First-principles data

Task: estimate the r2SCAN+rVV10 result for Mn2HgSn in C2/m.
Answer: density 9.55 g/cm3, formation energy with respect to competing phases 90 meV/atom, crystal binding energy relative to isolated atoms 2.76 eV atom⁻¹ and N(E_F) 0.44 per eV per atom

Task: estimate the r2SCAN+rVV10 result for AlTiNS2 in P3m1.
Answer: density 3.31 g/cm3, formation energy with respect to competing phases 76 meV/atom, crystal binding energy relative to isolated atoms 5.43 eV atom⁻¹ and N(E_F) 0.10 per eV per atom

Task: estimate the r2SCAN result for Sr4CoN3 in C2/m.
Answer: density 4.32 g/cm3, formation energy with respect to competing phases 78 meV/atom, crystal binding energy relative to isolated atoms 3.89 eV atom⁻¹ and N(E_F) 0.19 per eV per atom

Q: What does r2SCAN+rVV10 give for Y2GeTe4 in C222?
A: The density is 5.51 g/cm3, the formation energy with respect to competing phases is 27 meV/atom and the crystal binding energy relative to isolated atoms is 4.45 eV atom⁻¹.

Q: What does r2SCAN+U give for Cu3NiO6 in C2/m?
A: The density is 5.42 g/cm3, the formation energy with respect to competing phases is 131 meV/atom and the N(E_F) is 0.27 per eV per atom.

Task: estimate the r2SCAN+rVV10 result for RaRhCuH6 in P21/c.
Answer: density 6.72 g/cm3, formation energy with respect to competing phases -13 meV/atom and crystal binding energy relative to isolated atoms 3.22 eV atom⁻¹

When GeSe (Pnma) is measured, the cohesive energy is 642 kJ/mol (heats of formation). When GeSe (orthorhombic, Pnma) is measured, the density is 5.6 g/cm³ (298 K).
Task: estimate the r2SCAN+rVV10 result for GeSe in Cmcm.
Answer: density 4.80 g/cm3, crystal binding energy relative to isolated atoms 3.59 eV atom⁻¹ and N(E_F) 0.073 per eV per atom

Task: estimate the r2SCAN result for Tl2SrAs2O7 in C2.
Answer: density 6.02 g/cm3, formation energy with respect to competing phases 18 meV/atom and crystal binding energy relative to isolated atoms 4.32 eV atom⁻¹

Q: What does r2SCAN+rVV10 give for Al3SbO6 in C2/m?
A: The density is 4.31 g/cm3, the formation energy with respect to competing phases is 30 meV/atom and the crystal binding energy relative to isolated atoms is 5.98 eV atom⁻¹.

Task: estimate the r2SCAN+U result for Ni2HfO5 in P-1.
Answer: density 6.70 g/cm3

Task: estimate the r2SCAN result for CaMo3P in P-6m2.
Answer: density 6.28 g/cm3, formation energy with respect to competing phases 106 meV/atom, crystal binding energy relative to isolated atoms 4.91 eV atom⁻¹ and N(E_F) 0.42 per eV per atom

Q: What does r2SCAN give for Mg8Fe2O11 in P-3m1?
A: The density is 3.80 g/cm3, the formation energy with respect to competing phases is 49 meV/atom and the crystal binding energy relative to isolated atoms is 5.21 eV atom⁻¹.

Q: What does r2SCAN+rVV10 give for Bi2ZnFeTe5 in C2/m?
A: The density is 7.03 g/cm3, the formation energy with respect to competing phases is 152 meV/atom, the crystal binding energy relative to isolated atoms is 2.83 eV atom⁻¹ and the N(E_F) is 0.20 per eV per atom.

Q: What does PBEsol give for Sc8Fe3Ru4 in Pm-3m?
A: The density is 6.30 g/cm3, the formation energy with respect to competing phases is 149 meV/atom and the N(E_F) is 1.12 per eV per atom.

Task: estimate the r2SCAN result for Y5Ni2 in C2/c.
Answer: density 5.20 g/cm3, formation energy with respect to competing phases 6 meV/atom, crystal binding energy relative to isolated atoms 4.50 eV atom⁻¹ and N(E_F) 1.12 per eV per atom

Task: estimate the r2SCAN result for ScTa6Ge in Cmcm.
Answer: density 13.59 g/cm3, formation energy with respect to competing phases 36 meV/atom, crystal binding energy relative to isolated atoms 7.18 eV atom⁻¹ and N(E_F) 0.92 per eV per atom

Q: What does r2SCAN+rVV10 give for Zr2MoO7 in P21/c?
A: The density is 5.40 g/cm3, the formation energy with respect to competing phases is 16 meV/atom and the crystal binding energy relative to isolated atoms is 6.90 eV atom⁻¹.

Q: What does r2SCAN+rVV10 give for Nb2SeO6 in Immm?
A: The density is 3.97 g/cm3, the formation energy with respect to competing phases is 313 meV/atom and the crystal binding energy relative to isolated atoms is 5.80 eV atom⁻¹.

Task: estimate the r2SCAN+rVV10 result for NiCoMoS4 in P3m1.
Answer: density 5.28 g/cm3, formation energy with respect to competing phases 109 meV/atom, crystal binding energy relative to isolated atoms 4.64 eV atom⁻¹ and N(E_F) 0.19 per eV per atom

Task: estimate the r2SCAN result for HfGa2 in I41/amd.
Answer: density 10.24 g/cm3, crystal binding energy relative to isolated atoms 4.51 eV atom⁻¹ and N(E_F) 0.293 per eV per atom

Q: What does r2SCAN give for Sr2SbF in P42/mmc?
A: The density is 4.30 g/cm3, the formation energy with respect to competing phases is 142 meV/atom and the crystal binding energy relative to isolated atoms is 4.01 eV atom⁻¹.

Q: What does r2SCAN give for double perovskite La2NiRuO6?
A: The density is 7.23 g/cm3, the formation energy with respect to competing phases is -22 meV/atom and the crystal binding energy relative to isolated atoms is 6.10 eV atom⁻¹.

Q: What does r2SCAN+rVV10 give for SbS2F6 in P21/c?
A: The density is 3.56 g/cm3, the formation energy with respect to competing phases is 10 meV/atom and the crystal binding energy relative to isolated atoms is 3.46 eV atom⁻¹.

Task: estimate the r2SCAN+rVV10 result for Bi2SbSe5 in C2/m.
Answer: density 6.69 g/cm3, formation energy with respect to competing phases 34 meV/atom and crystal binding energy relative to isolated atoms 3.01 eV atom⁻¹

Experiment gives Mg5(BO3)3F (Pnma) a density of 3.1 g/cm³ (calculated from X-ray cell, X-ray diffraction).
Task: estimate the r2SCAN result for Mg5(BO3)3F in Pnma.
Answer: density 3.12 g/cm3, formation energy with respect to competing phases -6 meV/atom and crystal binding energy relative to isolated atoms 5.95 eV atom⁻¹

Task: estimate the HSE06 result for Al10Si15O44 in P1.
Answer: density 2.19 g/cm3 and formation energy with respect to competing phases 88 meV/atom

Q: What does r2SCAN give for Ta2Ir5Si in P4/mmm?
A: The density is 18.38 g/cm3, the formation energy with respect to competing phases is 140 meV/atom, the crystal binding energy relative to isolated atoms is 7.67 eV atom⁻¹ and the N(E_F) is 0.47 per eV per atom.

Q: What does r2SCAN give for YZn2MoO6 in P1?
A: The density is 5.82 g/cm3, the formation energy with respect to competing phases is 146 meV/atom and the crystal binding energy relative to isolated atoms is 5.25 eV atom⁻¹.

Task: estimate the r2SCAN result for AuGaZrO4 in P1.
Answer: density 7.74 g/cm3, formation energy with respect to competing phases 95 meV/atom and crystal binding energy relative to isolated atoms 5.60 eV atom⁻¹

Task: estimate the r2SCAN result for Mo3Ge2 in C2/m.
Answer: density 9.42 g/cm3, formation energy with respect to competing phases 196 meV/atom, crystal binding energy relative to isolated atoms 4.89 eV atom⁻¹ and N(E_F) 0.80 per eV per atom

Measurements on CuO (monoclinic, C2/c) find a density of 6.4 g/cm³ (298 K).
Q: What does r2SCAN+U+rVV10 give for CuO in C2/c?
A: The density is 6.90 g/cm3 and the formation energy with respect to competing phases is 67 meV/atom.

Task: estimate the r2SCAN result for LuGa3O6 in R-3m.
Answer: density 7.22 g/cm3, formation energy with respect to competing phases 124 meV/atom and crystal binding energy relative to isolated atoms 5.42 eV atom⁻¹